Computed values

transition state for conversion of SiF3NH2 and NH3 into SiF2(NH2)2 and HF by homogeneous vapor-phase protonolysis, via the spin-singlet route by ωB97X-D3(BJ) => H-F distance (forming bond) 1.18 Å, Mayer bond order (MBO) of the H–F bond being formed 0.44
InF3···(CH3)3CNH2 reactant complex on the gas-phase protonolysis pathway to In((CH3)3CNH)F2 + HF, singlet state by ωB97X-D3(BJ) => r(H–F) for the bond made in the reaction 2.85 Å, H–F Mayer BO (bond made in the reaction) 0.00
reactant complex (RC) of the protolysis SiF4(g) + (CH3)2NNH2(g) → SiF3NHN(CH3)2(g) + HF(g), singlet state by ωB97X-D3(BJ) => r(H–F) for the bond made in the reaction 2.31 Å, H–F Mayer BO (bond made in the reaction) 0.00
reactant complex (RC) of the protolysis GaF2I(g) + HI(g) → GaFI2(g) + HF(g), singlet state by ωB97X-D3(BJ) => r(H–F) for the bond made in the reaction 2.79 Å, H–F Mayer BO (bond made in the reaction) 0.00
gas-phase protonolysis TS for PtF6 + CH3CH(CH3)OH → Pt(CH3CH(CH3)O)F5 + HF, elementary step 2/2, S = 1 spin surface by ωB97X-D3(BJ) => r(H–F) for the bond made in the reaction 0.95 Å, H–F Mayer BO (bond made in the reaction) 0.89
gas-phase protonolysis TS for RuF5 + HN(CH3)2 → Ru(N(CH3)2)F4 + HF, on the doublet potential energy surface by ωB97X-D3(BJ) (remark: spin-contaminated) => H-F distance (forming bond) 1.07 Å, Mayer bond order (MBO) of the H–F bond being formed 0.64
the reactant complex of the gas-phase protolysis RuF5 + (CH3)2NNH2 → Ru(CH3N(CH3)NH)F4 + HF, quartet by ωB97X-D3(BJ) (remark: spin-contaminated) => r(H–F) for the bond made in the reaction 1.63 Å, H–F Mayer BO (bond made in the reaction) 0.13
reactant complex (RC) of the protolysis NbH3F2(g) + H2(g) → NbH4F(g) + HF(g), singlet state by ωB97X-D3(BJ) => r(H–F) for the bond made in the reaction 2.70 Å, H–F Mayer BO (bond made in the reaction) 0.00